Simulation summary

Task: estimate the r2SCAN on r2SCAN+rVV10 geometries result for a surface Cu atom (bonded to 9 Cu, and to Ge of the adsorbate; 0.1 Å below the adsorbate-free surface's top heavy atom) beside intact adsorbed GeF4 on pristine copper (111) substrate (surface concentration Γ = 1.14 nm⁻²) (remark: at best metastable, as a reacted form is lower).
Answer: net Bader charge of the copper atom in the ground state -0.09 e and Bader charge on core-ionised Cu, counting the hole's positive charge 0.42 e

Q: What does PBEsol ΔSCF on r2SCAN+rVV10 geometries give for a surface O atom (bonded to 2 H and Al; donating an H bond to O; 0.1 Å below the adsorbate-free surface's top heavy atom) beside reacted MeSO3H (split into CH3O3S (on Al) and H (on O)) on a-Al2O3 functionalized with OH at 7.2 groups/nm² (surface concentration Γ = 0.90 nm⁻²) (remark: its lab check passed, but had no case like this; one small patch, and a learned potential made the glass; the surface is metastable, as it has a lower form; other products may be lower)?
A: The binding energy Eb of the oxygen 1s level with respect to the vacuum level of the surface without adsorbates (calibrated to one measured line) is 539.81 eV and the O 1s CLS relative to the substrate component is 3.77 eV.

Task: estimate the r2SCAN meta-GGA result for a Ga atom (bonded to 5 O; to 6 O without the defect; 2.93 Å from the defect) at interstitial H (charge +1; as a hydroxyl; nearest metals In at 2.4 Å, In at 2.6 Å, Ga at 2.9 Å, In at 3.0 Å and Ga at 3.1 Å) in amorphous InGaZnO4 (remark: such values missed their lab check; a learned potential made the glass).
Answer: gallium-71 quadrupolar coupling C_Q -15.3 MHz and ηQ 0.21

Task: estimate the scalar-relativistic CCSD(T) result for an isolated neutral Rh–Tl atom pair (zero of energy at infinitely separated atoms, lowest electronic state obtained) (remark: not checked against measurements; lacks spin-orbit coupling, which matters here).
Answer: energy relative to the separated atoms at R = 1.8 Å 7.046 eV, energy relative to the separated atoms at R = 2 Å 1.148 eV, energy relative to the separated atoms at R = 2.2 Å -1.014 eV and energy relative to the separated atoms at R = 2.4 Å -1.899 eV

Q: What does scalar-relativistic PBE0 give for an isolated neutral Ni–Kr atom pair (lowest-energy electronic solution found, head-on encounter, energy as ECM) (remark: not checked against measurements)?
A: The classical turning point at 1000 eV is 0.582 Å and the classical turning point at 3000 eV is 0.404 Å.

Q: What does rev-vdW-DF2//r2SCAN+rVV10 give for MeSO3H adsorbed on Si(100)-(2×1), with one OH and one H on each dimer, and every OH on the same side of the row (coverage 0.85 per nm², intact) (remark: not checked against measurements; at best metastable, as a reacted form is lower in r2SCAN+rVV10)?
A: The adsorption energy E_ads (negative = exothermic) is -0.88 eV.

Task: estimate the detailed balance with unit sticking on rev-vdW-DF2 result for PhEt adsorbed on Ru(10-15) (PhEt: ethylbenzene) (remark: this method missed its lab check on binding energies).
Answer: log10 k_des (s⁻¹) at 200 °C -10.5, log10 k_des (s⁻¹) at 300 °C -5.5 and log10 k_des (s⁻¹) at 400 °C -2.0

Task: estimate the HSE06 (partly with r2SCAN force constants) + T-matrix and Boltzmann transport result for a vacancy on O's site in monoclinic HfO2 (P21/c) (fourfold O site, neutral, 1e20 defects/cm³, axes a < b < c) (remark: the same calculation in r2SCAN missed its lab check; the host's anharmonic force constants fit less well than usual; a lower structure may have been missed; this charge state may not be the stable one).
Answer: lattice thermal conductivity along the a axis at room temperature 12.7 W/m-K, lattice thermal conductivity along the b axis at room temperature 13.4 W/m-K and phonon thermal conductivity normal to the (001) plane at room temperature 10.8 W/m-K

Task: estimate the r2SCAN+rVV10 result for the reaction RuCp2 → Ru(C5H5)* + C5H5* (dissociative adsorption) on uncovered Rh(111) surface (lateral cell area of 0.99 nm²) (remark: not checked against measurements; r2SCAN+rVV10's magnetism here may be an artefact).
Answer: reaction energy ΔE, separated reactants → product -2.77 eV and energy of the product at the best site found, relative to the separated reactants -3.12 eV

Q: What does a collision-limit estimate on CCSD(T)//PBE0-D3(BJ) give for the gas-phase reaction GaH3(SMe2) → GaH3 + Me2S (remark: not checked against measurements)?
A: The log10 of an upper bound on the high-pressure rate constant in s⁻¹ at 200 °C is 8.6, the log10 of an upper bound on the high-pressure rate constant in s⁻¹ at 300 °C is 9.9 and the log10 of an upper bound on the high-pressure rate constant in s⁻¹ at 400 °C is 10.9.

Q: What does r2SCAN+rVV10 give for the reaction O-[C3H9Si]* + SiH2(NEt2)2 → O-SiH2(NEt2)* + [C3H9Si]NEt2 (SiH2(NEt2)2 = bis(diethylamino)silane) at a full inhibitor layer of (dimethylamino)trimethylsilane (bound by SiMe3(NMe2) + H* → SiC3H9* + C2H7N; 0.7 per nm²) on methylated amorphous SiO2 with 2.8 Si-CH3/nm² and 1.4 OH/nm² (model of SiOCH) (slab cell with a surface area of 1.45 nm²) (remark: not checked against measurements; one patch of a glass that a learned potential made; the slab may have a lower form)?
A: The reaction energy with the products still adsorbed, referenced to the separated reactants is -0.52 eV and the overall reaction energy, separated reactants to separated products is 0.06 eV.

Q: What does r2SCAN meta-GGA give for an O atom (bonded to 3 In; 2.78 Å from the defect) at interstitial H (charge -1; as a hydroxyl; nearest metals Zn at 2.4 Å, Ga at 2.5 Å, Ga at 2.6 Å, In at 2.8 Å and Ga at 2.8 Å) in amorphous oxide with a metal composition of In:Ga:Zn = 2:1:2 (remark: not checked against measurements; a learned potential made the glass; the structure isn't a minimum in HSE06; it may ionize in a larger cell; metals trap two of the electrons, and in HSE06 such forms are almost never as stable as charge +1; includes a lasting rearrangement of the glass; without the cell's charged background, about 0.2 eV higher per unit of positive charge; with the core hole its sign may differ)?
A: The initial-state oxygen 1s core-electron binding energy minus its mean value in the film without defects is -0.42 eV and the initial-state O 1s core-level binding energy shift relative to the same atom in the defect-free structure is 0.15 eV.

Q: What does r2SCAN meta-GGA give for the O atom (of those within 4 Å) whose 1s level changes most at an O vacancy holding one H (charge +1) in amorphous InGaO_x (In/Ga = 1/5) (remark: such values missed their lab check; a learned potential made the glass; some sites include a lasting rearrangement of the glass)?
A: The absolute value of C_Q(¹⁷O), averaged over 6 sites is 4.34 MHz, the ¹⁷O NMR quadrupolar coupling magnitude abs(C_Q), lowest of 6 sites is 1.78 MHz, the greatest magnitude of C_Q = e²qQ/h for ¹⁷O among 6 sites is 5.71 MHz and the 1σ spread in the magnitude of C_Q(¹⁷O) across 6 sites is 1.54 MHz.

Task: estimate the HSE06 on r2SCAN+rVV10 geometries result for a free-standing (0001) film of 6 cation layers cut from layered hexagonal (P63/mmc) GaN (Miller indices referred to a 3.3 × 3.3 × 4.7 Å cell, clean surface) (remark: not checked against measurements; the k-mesh can miss a band edge).
Answer: average bulk-based EA of the two surfaces 2.62 eV

Q: What does r2SCAN with half a core hole give for an O atom (of a hydroxyl; neighbours Ga at 2.04 Å (which has 5 O), In at 2.09 Å (6 O); H at 0.982 Å; 0.98 Å from the defect) at interstitial H (charge +1; as a hydroxyl; nearest metals In at 2.7 Å, Ga at 2.7 Å, In at 2.7 Å, Ga at 2.8 Å and In at 2.9 Å) in amorphous InGaO_x (In/Ga = 1/1) (remark: such values missed their lab check; a learned potential made the glass; includes a lasting rearrangement of the glass)?
A: The defect-induced shift of the same atom's O K-edge onset is 1.06 eV and the shift of the intensity-weighted mean energy of the O K-edge absorption vs. the same atom with the defect absent is 1.29 eV.

Q: What does r2SCAN meta-GGA give for B interstitial migration in TiC (Fm-3m) (remark: not checked against measurements)?
A: The Em (3D diffusion, without ZPE) is 1.28 eV and the ZPE-corrected migration barrier for 3D diffusion is 1.29 eV.